Computed values

Compound & Space group & Method & Longitudinal speed of sound in a polycrystal [km/s] & Transverse speed of sound in a polycrystal [km/s] & Elastic Debye temperature [K] \\
\hline
AsGa2In2Sb3 & C2, monoclinic & PET-MAD-S 1.6 (machine-learned potential) & 3.862 & 2.179 & 232.0 \\